formula	symmetry	case	functional	result
ordered Sc0.75In0.25N	C2/m	+2% biaxial strain in (001), no Poisson relaxation	SevenNet-0 (machine-learned potential)	E_strained − E_unstrained 12.48 meV atom⁻¹; average in-plane stress (tensile positive) 8.153 GPa
CoNiSi4	I4_1/amd	-0.8% uniaxial strain parallel to [110]	MACE-MPA-0 (machine-learned potential)	E_strained − E_unstrained 0.503 meV atom⁻¹; axial stress under uniaxial loading (tensile positive) -1.540 GPa
ruthenium tetroxide (RuO4)	C2/c	+1.5% biaxial strain in (100), no Poisson relaxation	r²SCAN+D3(BJ)	E_strained − E_unstrained 0.073 meV atom⁻¹; average in-plane stress (tensile positive) 0.495 GPa
ScTi4TaGa8	C2/m	-1% uniaxial strain along [001]	PET-MAD-S 1.6 (machine-learned potential)	E_strained − E_unstrained 0.768 meV atom⁻¹; axial stress under uniaxial loading (tensile positive) -1.508 GPa
ScInO3	R32	-0.8% uniaxial strain along [11-20]	PBEsol	E_strained − E_unstrained 0.512 meV atom⁻¹; axial stress under uniaxial loading (tensile positive) -1.515 GPa
sodium lanthanum titanate (NaLaTi2O6)	P4/mmm	-1.6% uniaxial strain parallel to [110]	PBEsol	E_strained − E_unstrained 2.526 meV atom⁻¹; axial stress under uniaxial loading (tensile positive) -4.183 GPa
Sr2CuO2I2	-	ultrathin sheet, +0.5% in-plane biaxial strain	PBE+D3(BJ)	E_strained − E_unstrained 0.498 meV atom⁻¹; average in-plane stress (tensile positive) 0.667 N/m
MgCdZn8O10	P3m1	+2% uniaxial strain parallel to [1-100]	PBEsol	E_strained − E_unstrained 1.598 meV atom⁻¹; axial stress under uniaxial loading (tensile positive) 2.182 GPa
KY2CuS4	Cmcm	-0.5% biaxial strain in the (001) plane	PET-OMAD-S+D3(BJ) (machine-learned potential)	E_strained − E_unstrained 0.396 meV atom⁻¹; average in-plane stress (tensile positive) -0.617 GPa
magnesium metastannate (MgSnO3)	R3c	-1% uniaxial strain parallel to [0001]	PET-OMat-S (machine-learned potential)	E_strained − E_unstrained 0.656 meV atom⁻¹; axial stress under uniaxial loading (tensile positive) -1.891 GPa
Ga3Al3P4As2	Pmm2	+1% uniaxial strain parallel to [010]	PBEsol	E_strained − E_unstrained 0.783 meV atom⁻¹; axial stress under uniaxial loading (tensile positive) 1.178 GPa
VNbO4	Cmmm	ε_biax = -0.8% in the (001) plane	PET-OMat-S (machine-learned potential)	E_strained − E_unstrained 1.342 meV atom⁻¹; average in-plane stress (tensile positive) -2.304 GPa
hafnium silicate (HfSiO4)	Cmmm	ε_biax = -2.4% in the (100) plane	PBE	E_strained − E_unstrained 20.54 meV atom⁻¹; average in-plane stress (tensile positive) -13.55 GPa
Ni15Al4Ge	P4/mmm	+2.25% shear strain between [110] and [001]	CHGNet 0.3.0 (machine-learned potential)	E_strained − E_unstrained 1.071 meV atom⁻¹; shear stress component 1.404 GPa
K4Li2AsP	Amm2	+3% biaxial strain in (001), no Poisson relaxation	PET-OMAD-S+D3(BJ) (machine-learned potential)	E_strained − E_unstrained 6.887 meV atom⁻¹; average in-plane stress (tensile positive) 1.271 GPa
Si2GeO6	C222	-2% uniaxial strain parallel to [100]	rigid-ion Morse (force field)	E_strained − E_unstrained 2.232 meV atom⁻¹; axial stress under uniaxial loading (tensile positive) -2.375 GPa
TaNbO5	Pmm2	+3.38% shear strain between [100] and [001]	r2SCAN	E_strained − E_unstrained 2.975 meV atom⁻¹; shear stress component 2.022 GPa
tungsten disulfide (WS2)	P6_3/mmc	+3.6% biaxial strain in (0001), no Poisson relaxation	PBE+D3(BJ)	E_strained − E_unstrained 39.55 meV atom⁻¹; average in-plane stress (tensile positive) 9.561 GPa
ordered Si0.5Ge0.5	Pm	+1.6% uniaxial strain parallel to [010]	PBE	E_strained − E_unstrained 2.342 meV atom⁻¹; axial stress under uniaxial loading (tensile positive) 2.180 GPa
TaWMoN3	R3	+4.5% biaxial strain in the (0001) plane	PET-MAD-S 1.6 (machine-learned potential)	E_strained − E_unstrained 72.30 meV atom⁻¹; average in-plane stress (tensile positive) 24.42 GPa
ordered Hg0.5Cd0.5S	P6_3mc	shear strain of +1.5% between the [0001] and [11-20] directions	PBEsol	E_strained − E_unstrained 0.238 meV atom⁻¹; shear stress component 0.206 GPa
MnFe5	P-3m1	ε_biax = +0.75% in the (0001) plane	MEAM (force field)	E_strained − E_unstrained 1.390 meV atom⁻¹; average in-plane stress (tensile positive) 2.485 GPa
cristobalite-type boron phosphate	I-4	ε_biax = +0.8% in the (001) plane	PBEsol	E_strained − E_unstrained 0.107 meV atom⁻¹; average in-plane stress (tensile positive) 0.659 GPa
wurtzite gallium antimonide	-	+2% biaxial strain in (10-10), no Poisson relaxation	PET-OMat-S (machine-learned potential)	E_strained − E_unstrained 7.476 meV atom⁻¹; average in-plane stress (tensile positive) 1.906 GPa